Computed values

DFT (r2SCAN) predicts that substitutional Cl on Al sites at the RuAl(110)/TiN(111) interface (Ti-terminated TiN) (one solute per 1.64 nm² of interface, lattice-matched at 13:21 surface cells with a 11.3° twist, mismatch strain of 1.7% and -1.2% taken up by TiN) (remark: not checked against measurements; an idealized interface, with no sites tried inside the TiN; a lower, rearranged form isn't counted; the conductor would break within itself first) has a free-surface segregation energy (substitutional, bulk RuAl reference, solute on the RuAl fracture face, negative = binding) of -3.78 eV.